{"formula": "Ag3Pt", "sg": "Pm-3m, #221", "xc": "PBEsol", "ΔE_f [eV/atom]": 0.02}
{"formula": "cubic TiP2O7", "sg": "Pa-3, #205", "xc": "LDA", "remark": "doubtful: it includes the strain energy of another functional's geometry", "ΔE_f [eV/atom]": -2.71}
{"formula": "NaLaZr2O6", "sg": "I-42m", "xc": "PBE", "ΔE_f [eV/atom]": -3.19}
{"formula": "SnSiO4", "sg": "P2_1, #4", "xc": "PBE", "ΔE_f [eV/atom]": -1.97}
{"formula": "RhCo", "sg": "P-6m2", "xc": "PBEsol", "ΔE_f [eV/atom]": 0.07}
{"formula": "Pb2BiSbS6", "sg": "C2/m, #12", "xc": "PBE", "ΔE_f [eV/atom]": -0.21}
{"formula": "Ba3SrF8", "sg": "Pm-3m, #221", "xc": "PBEsol", "ΔE_f [eV/atom]": -3.93}
{"formula": "Hf2Sn2Se7S", "sg": "Cm, #8", "xc": "MACE-MPA-0+D3(BJ) (machine-learned potential)", "ΔE_f [eV/atom]": -0.92}
{"formula": "ZnCdSi2O6", "sg": "Cm", "xc": "PW91", "remark": "doubtful: it includes the strain energy of another functional's geometry", "ΔE_f [eV/atom]": -1.91}
{"formula": "VGe2As", "sg": "R3m", "xc": "LDA", "remark": "doubtful: it includes the strain energy of another functional's geometry", "ΔE_f [eV/atom]": 0.10}
{"formula": "In3AlO6", "sg": "R3, #146", "xc": "AM05", "ΔE_f [eV/atom]": -1.89}
{"formula": "GeSb2Te4", "sg": "R3m, #160", "xc": "LDA", "ΔE_f [eV/atom]": -0.11, "observed": "GeSb2Te4 (layered tetradymite-like, R-3m): formation enthalpy = -79.14 kJ/mol (298 K, silver-saturated, extrapolated from 455-505 K, EMF of galvanic cells)"}
{"formula": "CoB", "sg": "Pnma, #62", "xc": "rVV10", "remark": "doubtful: it includes the strain energy of another functional's geometry", "ΔE_f [eV/atom]": -0.33}
{"formula": "NbMoS4", "sg": "Pmn2_1, #31", "xc": "r²SCAN", "ΔE_f [eV/atom]": -0.83}
{"formula": "ScSbSeTe2", "sg": "R3m", "xc": "PBE+D3(BJ)", "ΔE_f [eV/atom]": -0.77}
{"formula": "In4Ga4As4BiSb3", "sg": "R3m, #160", "xc": "LDA+SOC", "remark": "doubtful: it includes the strain energy of another functional's geometry", "ΔE_f [eV/atom]": -0.13}
{"formula": "Mg3STe2", "sg": "P3m1, #156", "xc": "r²SCAN", "remark": "doubtful: it includes the strain energy of another functional's geometry", "ΔE_f [eV/atom]": -1.19}
{"formula": "LaYS3", "sg": "P3m1, #156", "xc": "PBE", "remark": "doubtful: it includes the strain energy of another functional's geometry", "ΔE_f [eV/atom]": -2.07}
{"formula": "K2AgBi", "sg": "Cmcm, #63", "xc": "LDA", "ΔE_f [eV/atom]": -0.33}
{"formula": "CdHgSSe", "sg": "R3m, #160", "xc": "PBE+D3", "ΔE_f [eV/atom]": -0.47}
{"formula": "InGa2P3", "sg": "Cm, #8", "xc": "PBEsol", "ΔE_f [eV/atom]": -0.32}
{"formula": "Hf3W3C5", "sg": "Cm, #8", "xc": "LDA", "remark": "doubtful: it includes the strain energy of another functional's geometry", "ΔE_f [eV/atom]": -0.59}
{"formula": "GaH3", "sg": "Fd-3m, #227", "xc": "r²SCAN", "ΔE_f [eV/atom]": 0.22}
{"formula": "GeSiN2O", "sg": "Cm, #8", "xc": "SCAN", "remark": "doubtful: it includes the strain energy of another functional's geometry", "ΔE_f [eV/atom]": -1.26}